## the aqueous cleavage of the Ga-O bond of [Ga(OH)3-OSi(OH)3]⁻ (a cluster model of a silicate of Ga) by water, 3 further explicit waters, in pure water, hydrolysis
PBE0-D3(BJ)/SMD//B3LYP-D4 results
remark: this method missed its lab check; the change with temperature is unreliable; the metal has fewer neighbors than in many solids, so may react far more easily than its film; the metal may hold too few waters; ωB97M-V's barriers on metals are below measured ones; forms with a further bridge, which can be much lower, were left out
log10 of the Eyring rate constant per bond (s⁻¹) in pure water at 80 °C: 1.5
log10 of the Eyring rate constant per bond (s⁻¹) in pure water at 160 °C: 1.7

## aqueous cleavage of the Si-O bond of SiF-O at a corner of the cage Si4O6, whose other corners bear H (a cluster model of SiO2) by OH⁻, 3 additional explicit water molecules, 1 M etchant, associative mechanism
PBE0-D3(BJ)/SMD//B3LYP-D4 results
remark: this method missed its lab check; the change with temperature is unreliable
log10 of the pseudo-first-order Eyring rate constant per bond in s⁻¹ at 80 °C and 1 mol/L etchant: 5.3

## breaking of the boron–oxygen bond of BF2–OSi(OH)3, a molecular model of borosilicate glass, by solvent water with the aid of H3PO4, 3 additional explicit water molecules, 1 M etchant, associative mechanism
LC-ωPBE-D3(BJ)/SMD//B3LYP-D4 results
remark: this method missed its lab check; the change with temperature is unreliable
log10 of the pseudo-first-order Eyring rate constant per bond in s⁻¹ at 80 °C and 1 mol/L etchant: 5.8
log10 of the pseudo-first-order Eyring rate constant per bond in s⁻¹ at 160 °C and 1 mol/L etchant: 7.2

## aqueous-phase breaking of the Ge-H bond of Ge(OH)3-H by the F⁻ ion, 3 additional explicit water molecules, 1 M etchant, associative mechanism
PBE0-D3(BJ)/SMD//B3LYP-D4 results
remark: this method missed its lab check; the change with temperature is unreliable; ωB97M-V's barriers for Ge and SiGe are far above those from measured etch rates
log10 of the pseudo-first-order Eyring rate constant per bond in s⁻¹ at 80 °C and 1 mol/L etchant: -8.9